First-principles data

## C (carbon) (Fmmm, No. 69), neutral H interstitial defect (H_i), 48-atom cell, μi = μi(pure element)
r2SCAN+rVV10 results
remark: doubtful
formation enthalpy: 2.2 eV

## Ta2NbN3 (P-6, No. 174), neutral vacancy on the Ta sublattice (VTa) (6-fold site), 36-atom cell, μi = μi(pure element)
PET-OMat-S (machine-learned potential) results
formation enthalpy: 3.3 eV

## Ga2Te5 (digallium pentatelluride) (I4/m, No. 87), neutral H interstitial defect (H_i), supercell of 28 atoms, under tellurium-rich conditions
MS2 results
remark: doubtful: it includes the strain energy of another functional's geometry
formation enthalpy: 1.3 eV

## Mg2ZnO3 (Immm, No. 71), neutral vacancy on the Zn sublattice (VZn), 30-atom cell, μi = μi(pure element)
SevenNet-l3i5 (machine-learned potential) results
formation enthalpy: 4.3 eV